Computed values

* BeZnS2 in Pmn2_1, no. 31, (100) facet, 10.8-Å-thick slab: DFT-HSE06 ionization potential (IP) 6.93 eV
* InSeO3F in P-1, no. 2, (001) facet, 6.5-Å-thick slab: DFT-HSE06 ionization potential (IP) 7.86 eV
* In2AlP3 in Cmc2_1, no. 36, (110) facet, 11.9-Å-thick slab: r2SCAN+rVV10 ionization potential (IP) 5.66 eV
* SrCa5S6 in C2/m, no. 12, (010) facet, 18.1-Å-thick slab: r2SCAN+D3(BJ)-ATM ionization potential (IP) 4.64 eV
* HfS in I4_1md, no. 109, (110) facet, 8.3-Å-thick slab: DFT-HSE06 ionization potential (IP) 2.88 eV
* Cu2GeS3 in Fdd2, (010) surface, 5.6 Å film: HSE12s ionization potential (IP) 5.98 eV
* HfZrSnSe6, nanosheet: DFT-r2SCAN ionization potential (IP) 6.20 eV
* Sc6AlN7 in C2/m, (100) surface, 9.8 Å film: DFT-r2SCAN ionization potential (IP) 3.66 eV
* HfSSe in C2/c, no. 15, nanosheet, 2 ML: HSE06+D3 ionization potential (IP) 6.46 eV
* BaWN3 in C2/m, (001) surface, 12.4 Å film: DFT-r2SCAN ionization potential (IP) 3.40 eV
* MgSc2SnO6 in P-3m1, no. 164, (10-10) facet, 5.8-Å-thick slab: r2SCAN+D3(BJ)-ATM ionization potential (IP) 5.83 eV
* NaAg4Cl5 in I4/mmm, no. 139, (100) facet, 3.9-Å-thick slab: DFT-r2SCAN ionization potential (IP) 6.23 eV
* BiF2Cl in Cmcm, no. 63, (001) facet, 10.8-Å-thick slab: DFT-PBEsol ionization potential (IP) 7.88 eV
* Al5P4As in Cm, (010) surface, 7.8 Å film: DFT-r2SCAN ionization potential (IP) 5.94 eV
* ZnB2C8N8, nanosheet: HSEsol ionization potential (IP) 10.84 eV
* ScGaO3 in P6_3/mmc, no. 194, (10-10) facet, 8.6-Å-thick slab: DFT-PBEsol ionization potential (IP) 5.28 eV
* MgSnPAs in Cc, no. 9, (010) facet, 4.2-Å-thick slab: DFT-r2SCAN ionization potential (IP) 5.78 eV
* Li2GeF6 in P4_2/mnm, no. 136, (100) facet, 9.2-Å-thick slab: r2SCAN+rVV10 ionization potential (IP) 8.25 eV
* NaLi2AgI4 in I-42m, no. 121, (100) facet, 6.6-Å-thick slab: DFT-PBEsol ionization potential (IP) 5.81 eV
* Al2AsBi in I-42d, no. 122, (110) facet, 4.3-Å-thick slab: HSE12+SOC ionization potential (IP) 5.45 eV
* MoTe2, Cr(Mo) in a sheet, on 1 of 12 sublattice sites: DFT-HSE06 ionization potential (IP) 5.24 eV
* Sc2Te3 in Immm, no. 71, (010) facet, 8.7-Å-thick slab: BEEF-vdW ionization potential (IP) 5.31 eV
* YNbO4 in P2/c, no. 13, (010) facet, 5.4-Å-thick slab: DFT-r2SCAN ionization potential (IP) 7.33 eV
* CdZnO2 in Pna21, (010) surface, 6.9 Å film: DFT-HSE06 ionization potential (IP) 6.60 eV